When the (01-12) surface of TlBa2NbO6 (space group R-3) is calculated with r²SCAN, the γ_surf is 1.02 J/m^2. We ran r²SCAN on the (10-14) surface of LiTaN2 (space group R-3m, rhombohedral) and found that its γ_surf is 1.05 J/m^2. When the (01-18) surface of CrZr2VN4 (space group R-3m, rhombohedral) is calculated with r²SCAN, the γ_surf is 1.42 J/m^2. We ran r²SCAN on the (103) surface of triiron aluminide (space group P4/mmm, tetragonal) and found that its γ_surf is 2.30 J/m^2. When the (012) surface of IrPt3Pb4 (space group P21/m, monoclinic) is calculated with r²SCAN, the γ_surf is 0.77 J/m^2. We ran r2SCAN+rVV10 on the (201) surface of GdCuCd7Zn7Te8Se8 (space group Cm, monoclinic) (remark: may be polar) and found that its γ_surf is 0.51 J/m^2. We ran r²SCAN on the (001) surface of Rb3Sc7Zr3S15 (space group Cm) and found that its γ_surf is 0.34 J/m^2. When the (10-10) surface of ScAg3Hg2 (space group P-62m, hexagonal) is calculated with r²SCAN, the γ_surf is 0.99 J/m^2. When the (213) surface of Li2PrBO4 (space group I-42m, tetragonal) is calculated with r²SCAN, the γ_surf is 1.07 J/m^2. When the (100) surface of Ca3Sc2Hf5N10 (space group C2/m, monoclinic) is calculated with r²SCAN, the γ_surf is 1.02 J/m^2. When the (110) surface of NaBa12Ag6 (space group Im-3, cubic) is calculated with r²SCAN, the γ_surf is 0.35 J/m^2. When the (101) surface of Cu2Cd3Ge2S8 (space group P-4) (another cut) is calculated with r²SCAN, the γ_surf is 0.45 J/m^2. When the (201) surface of NaCu4Zn5Sn2 (space group P4/mbm, tetragonal) is calculated with r²SCAN, the γ_surf is 0.80 J/m^2. We ran r²SCAN on the (011) surface of Ca4ScGa3O10 (space group P21/c, monoclinic) and found that its γ_surf is 1.33 J/m^2. We ran r²SCAN on the (010) surface of RhSnCl5 (space group P212121, orthorhombic) and found that its γ_surf is 0.02 J/m^2. When the (0001) surface of anti-CdI2-type Ti2O (space group P-3m1) is calculated with PBEsol, the γ_surf is 1.86 J/m^2. We ran r²SCAN on the (211) surface of BaAgCuSiSe4 (space group I-4, tetragonal) and found that its γ_surf is 0.40 J/m^2. We ran r²SCAN on the (100) surface of CaCu2SnSe4 (space group I-4) and found that its γ_surf is 0.50 J/m^2. We ran r²SCAN on the (011) surface of SrLaHfTaO7 (space group Imma, orthorhombic) and found that its γ_surf is 1.36 J/m^2. We ran r2SCAN+rVV10 on the (010) surface of Na3Mg4CdOF11 (space group Pm, monoclinic) and found that its γ_surf is 0.76 J/m^2. We ran r²SCAN on the (100) surface of ZnGeSe3 (space group P2221, orthorhombic) and found that its γ_surf is 0.49 J/m^2. We ran r²SCAN on the (0001) surface of Ti2PSe2 (space group R-3m, rhombohedral) and found that its γ_surf is 0.05 J/m^2. When the (001) surface of calcium ferrite-type strontium indate is calculated with r²SCAN, the γ_surf is 1.22 J/m^2. We ran r2SCAN+rVV10 on the (20-1) surface of AgBi2O2(PO4) (space group P21, monoclinic) and found that its γ_surf is 0.60 J/m^2.